Computed values

Formula & Symmetry & Case & Method & Result \\
\hline
rock salt RbF & Fm$\bar{3}$m, cubic & -1% uniaxial strain along [001] & PET-OMAD-S+D3(BJ) (machine-learned potential) & energy relative to the unstrained cell 0.460 meV/atom; uniaxial stress, positive in tension -0.720 GPa \\
Sn2As2Te5 & P-3m1 & -0.5% biaxial strain in the (0001) plane & rev-vdW-DF2 & energy relative to the unstrained cell 0.345 meV/atom; mean in-plane stress, positive in tension -0.371 GPa \\
VNb$_{5}$Sn$_{2}$ & P$\bar{4}$m2, tetragonal & -0.8% biaxial strain in the (100) plane & PET-OMat-S (machine-learned potential) & energy relative to the unstrained cell 1.344 meV/atom; mean in-plane stress, positive in tension -1.311 GPa \\
K2NiF4-type Sr$_{2}$TiO$_{4}$ & - & +3% shear strain between [110] and [001] & r2SCAN meta-GGA & energy relative to the unstrained cell 2.793 meV/atom; shear stress 2.183 GPa \\